DFT results

Task: estimate the r2SCAN+D3(BJ) result for SiSbSe₃ (R-3, no. 148).
Answer: volume 26.3 Å³/atom

Task: estimate the LDA result for a substitutional silver impurity at the gallium site in cubic gallium antimonide (3.7% Ag) (remark: doubtful).
Answer: net spin moment of the cell 0.384 μB and largest spin moment on one atom 0.044 μB

Q: What does HSE06 give for a substitutional silver impurity at the platinum site (6-fold site) in Y₆Pt₁₃Ga₄ (Im-3m, no. 229) (1 in 26)?
A: The substitution energy is 2.68 eV.

Q: What does r2SCAN+D3(BJ)-ATM give for RbHgF₂Br (010) (P2₁/m, no. 11) (9.7 Å film)?
A: The surface energy is 0.23 J/m2.